{"compound": "Ti2PSb", "space_group": "P6_3/mmc", "method": "r²SCAN", "density of states within about 0.4 eV of the Fermi level [states/eV per atom]": 0.452}
{"compound": "Mg2Au9Ag", "space_group": "P4/mmm", "system": "Cd substituting for Mg, 1 in 4", "method": "GGA-PBEsol", "density of states within about 0.4 eV of the Fermi level [states/eV per atom]": 0.293}
{"compound": "SnSc3O", "space_group": "C2/m", "method": "WC", "density of states within about 0.4 eV of the Fermi level [states/eV per atom]": 0.861}
{"compound": "IrCoNi2Al4", "space_group": "R-3m", "method": "HSE", "density of states within about 0.4 eV of the Fermi level [states/eV per atom]": 0.179, "spin polarisation near the Fermi level [%]": 37.59, "largest spin moment on one atom [μB]": 1.573}
{"compound": "Ir3MgSr2Sb4", "space_group": "C222", "system": "Ru substituting for Ir (4-fold site), 1 of 9 replaced", "method": "GGA-PBEsol", "density of states within about 0.4 eV of the Fermi level [states/eV per atom]": 0.545}
{"compound": "AlPtMo6", "space_group": "P-4m2", "system": "neutral Mo on the Pt site, supercell of 32 atoms", "method": "r2SCAN+SOC", "density of states within about 0.4 eV of the Fermi level [states/eV per atom]": 0.676}
{"compound": "anti-ThCr2Si2-type BiLa2O2", "method": "GGA-PBEsol", "density of states within about 0.4 eV of the Fermi level [states/eV per atom]": 0.160}
{"compound": "Pt3In8Ga", "space_group": "Pm-3m", "system": "Ni substituting for Pt, 1 in 6", "method": "HSE", "density of states within about 0.4 eV of the Fermi level [states/eV per atom]": 0.288}
{"compound": "Sn3Sc5", "space_group": "P6_3/mcm", "system": "Ge substituting for Sn, doped with 16.7% germanium", "method": "r2SCAN+rVV10", "density of states within about 0.4 eV of the Fermi level [states/eV per atom]": 0.646}
{"compound": "tungsten disulfide", "space_group": "Pmn2_1", "method": "HSE06+D3(BJ)", "density of states within about 0.4 eV of the Fermi level [states/eV per atom]": 0.201}
{"compound": "AlPt2", "space_group": "Pnma", "system": "Sn substituting for Al, 1 of 8 replaced", "method": "HSE", "density of states within about 0.4 eV of the Fermi level [states/eV per atom]": 0.271}
{"compound": "HfZnLaAs3", "space_group": "P2_1/m", "method": "r²SCAN", "density of states within about 0.4 eV of the Fermi level [states/eV per atom]": 0.112}